Simulation summary

Within r2SCAN, BaZn11 [I41/amd] is found to have a mean Bader basin volume (Ba) of 24.3 Å³ and a mean Bader basin volume (Zn) of 15.8 Å³. Within r2SCAN, Al2O3 [Pbcn] is found to have a mean Bader basin volume (Al) of 3.2 Å³ and a mean Bader basin volume (O) of 11.7 Å³. Within r2SCAN+rVV10, Ba2 Bi5 Pd3 [Ibam] is found to have a mean Bader basin volume (Ba) of 28.1 Å³, a mean Bader basin volume (Pd) of 23.8 Å³ and a mean Bader basin volume (Bi) of 30.7 Å³. As2 Na1 O7 Y1 [C2] was studied in r2SCAN, where its mean Bader basin volume (Na) equals 9.1 Å³, its mean Bader basin volume (Y) equals 12.7 Å³, its mean Bader basin volume (As) equals 7.7 Å³ and its mean Bader basin volume (O) equals 17.3 Å³. Within r2SCAN+U, Co1 Cs1 Gd1 O3 [Cmcm] is found to have a mean Bader basin volume (Cs) of 34.7 Å³, a mean Bader basin volume (Gd) of 15.0 Å³, a mean Bader basin volume (Co) of 11.2 Å³ and a mean Bader basin volume (O) of 16.9 Å³. Within r2SCAN, Fr1 N2 V1 [Fd-3m] is found to have a mean Bader basin volume (Fr) of 32.1 Å³, a mean Bader basin volume (V) of 8.1 Å³ and a mean Bader basin volume (N) of 16.6 Å³. Within r2SCAN+rVV10, Br8 K1 Ru1 Tl2 [P2/m] is found to have a mean Bader basin volume (K) of 21.6 Å³, a mean Bader basin volume (Tl) of 25.1 Å³, a mean Bader basin volume (Ru) of 14.6 Å³ and a mean Bader basin volume (Br) of 35.0 Å³. Within r2SCAN, In5 Mg4 Sn1 [P4/mmm] is found to have a mean Bader basin volume (Mg) of 8.4 Å³, a mean Bader basin volume (In) of 34.9 Å³ and a mean Bader basin volume (Sn) of 27.5 Å³. Within r2SCAN, In5 La4 Zn3 [Pm] is found to have a mean Bader basin volume (La) of 24.8 Å³, a mean Bader basin volume (Zn) of 22.6 Å³ and a mean Bader basin volume (In) of 30.1 Å³. Y2SeF4 [R-3m] was studied in r2SCAN, where its mean Bader basin volume (Y) equals 12.5 Å³, its mean Bader basin volume (Se) equals 30.4 Å³ and its mean Bader basin volume (F) equals 11.2 Å³. LaBiS [P4/nmm] was studied in r2SCAN+rVV10, where its mean Bader basin volume (La) equals 22.2 Å³, its mean Bader basin volume (Bi) equals 31.5 Å³ and its mean Bader basin volume (S) equals 29.5 Å³. Within r2SCAN+rVV10, B1 Se3 Tl3 [P21/m] is found to have a mean Bader basin volume (Tl) of 30.1 Å³, a mean Bader basin volume (B) of 7.5 Å³ and a mean Bader basin volume (Se) of 30.7 Å³. Within r2SCAN, Ga2 Ge1 Y2 [C2/m] is found to have a mean Bader basin volume (Y) of 17.2 Å³, a mean Bader basin volume (Ga) of 24.5 Å³ and a mean Bader basin volume (Ge) of 26.0 Å³. Ce2 Nd1 Rb3 S6 [C2/m] was studied in r2SCAN+rVV10, where its mean Bader basin volume (Rb) equals 28.1 Å³, its mean Bader basin volume (Ce) equals 20.7 Å³, its mean Bader basin volume (Nd) equals 19.5 Å³ and its mean Bader basin volume (S) equals 34.6 Å³. SrI2·6H2O [P321] was studied in r2SCAN+rVV10, where its mean Bader basin volume (Sr) equals 16.7 Å³, its mean Bader basin volume (O) equals 18.3 Å³, its mean Bader basin volume (H) equals 2.5 Å³ and its mean Bader basin volume (I) equals 51.1 Å³. Mn1 Se5 Zn4 [R3m] was studied in r2SCAN, where its mean Bader basin volume (Zn) equals 14.7 Å³, its mean Bader basin volume (Mn) equals 15.1 Å³ and its mean Bader basin volume (Se) equals 31.5 Å³. Ba2IrZn [Amm2] was studied in r2SCAN, where its mean Bader basin volume (Ba) equals 31.5 Å³, its mean Bader basin volume (Ir) equals 37.5 Å³ and its mean Bader basin volume (Zn) equals 25.8 Å³. La2AuGa3 [Pmm2] was studied in r2SCAN, where its mean Bader basin volume (La) equals 23.6 Å³, its mean Bader basin volume (Au) equals 29.0 Å³ and its mean Bader basin volume (Ga) equals 23.0 Å³. Within r2SCAN, H1 O3 P1 Tl1 [P21/c] is found to have a mean Bader basin volume (Tl) of 31.1 Å³, a mean Bader basin volume (H) of 1.3 Å³, a mean Bader basin volume (P) of 5.6 Å³ and a mean Bader basin volume (O) of 17.5 Å³. Co1 Fe1 Hf4 [I422] was studied in r2SCAN, where its mean Bader basin volume (Hf) equals 17.3 Å³, its mean Bader basin volume (Fe) equals 19.3 Å³ and its mean Bader basin volume (Co) equals 19.3 Å³. Within r2SCAN+U, Ca8ZnCo3Si8O28 [P-4] is found to have a mean Bader basin volume (Ca) of 12.5 Å³, a mean Bader basin volume (Zn) of 10.0 Å³, a mean Bader basin volume (Co) of 10.7 Å³, a mean Bader basin volume (Si) of 2.9 Å³ and a mean Bader basin volume (O) of 16.0 Å³. Ba3 O6 Po1 [P21/c] was studied in r2SCAN, where its mean Bader basin volume (Ba) equals 24.4 Å³, its mean Bader basin volume (Po) equals 11.8 Å³ and its mean Bader basin volume (O) equals 16.0 Å³. Within r2SCAN, Cu1 Ni2 S2 Se1 [Cmc21] is found to have a mean Bader basin volume (Cu) of 13.4 Å³, a mean Bader basin volume (Ni) of 12.5 Å³, a mean Bader basin volume (Se) of 24.6 Å³ and a mean Bader basin volume (S) of 21.3 Å³. Nb2 Ta1 W2 [Cmcm] was studied in r2SCAN, where its mean Bader basin volume (Ta) equals 15.8 Å³, its mean Bader basin volume (Nb) equals 15.2 Å³ and its mean Bader basin volume (W) equals 19.5 Å³.